Computed values

Within r2SCAN+rVV10 on rescaled r2SCAN geometries, C trapped at a vacancy of Co in CoSi (P213) (remark: not checked against measurements) is found to have a log₁₀ c_v for 50% C trapping at 100 °C (c_v in vacancies per host atom) of -11.3, a log₁₀ c_v for 50% C trapping at 400 °C (c_v in vacancies per host atom) of -6.5 and a log₁₀ c_v for 50% C trapping at 800 °C (c_v in vacancies per host atom) of -4.3. C bound to the Ni vacancy in Ni₃Al (trinickel aluminide) (Pm3̄m, cubic) was studied in RPBE on rescaled r2SCAN geometries (remark: not checked against measurements; run without spin, though r2SCAN would give the crystal moments), where its log₁₀ c_v for 50% C trapping at 100 °C (c_v in vacancies per host atom) equals -1.9, its log₁₀ c_v for 50% C trapping at 400 °C (c_v in vacancies per host atom) equals -1.5 and its log₁₀ c_v for 50% C trapping at 800 °C (c_v in vacancies per host atom) equals -1.3. Within PBEsol on rescaled r2SCAN geometries, C bound to the Al vacancy in Ni₂Al₃ (P3̄m1, trigonal) (minimum-energy site among the crystallographically distinct Al positions) (remark: not checked against measurements) is found to have a log₁₀ c_v for 50% C trapping at 100 °C (c_v in vacancies per host atom) of -24.4, a log₁₀ c_v for 50% C trapping at 400 °C (c_v in vacancies per host atom) of -14.0 and a log₁₀ c_v for 50% C trapping at 800 °C (c_v in vacancies per host atom) of -9.2.